Simulation summary

compound	symmetry	case	theory	theoretical energy gap [eV]	experiment
Ba2MgF6	I4/mmm	-	an optimally tuned hybrid with spin-orbit coupling	11.5	-
CaCd2In2P4	P-3m1	-	HSE	0.2	-
stannite Cu2HgSnSe4	I-42m	-	HSE	0.3	band gap 0.17 eV (tetragonal)
K2HgO2	I4/mmm	-	HSE	3.5	-
K4NaAl5Te10	I4/m	-	HSEsol	2.3	-
TlBi2O4Br	P4/mmm	-	an optimally tuned hybrid with spin-orbit coupling	2.6	-
Mg3Be2Zr2N6	R-3m	-	GGA-PBEsol	1.1	-
Cs2NaSbBr6	Fm-3m	-	HSEsol	3.1	-
indium manganite (MnInO3)	P63cm	-	r²SCAN+U	1.2	-
cadmium telluride (CdTe)	P6422	-	HSE	0.9	CdTe (F-43m): band gap 1.45 eV (bulk)
Na3Co3Ge2O10	Cm	spin polarisation off	r²SCAN	2.3	-
CoPdSb4	P2/m	-	r²SCAN	0.0	-
Cs2GaSbBr6	Fm-3m	-	HSE	0.5	-
ThTe2Se	P21/m	-	HSEsol	1.0	-
thallium fluoride (TlF)	Pbcm	-	HSE	3.6	-
Sr2CrVO6	Fm-3m	-	r²SCAN	0.4	-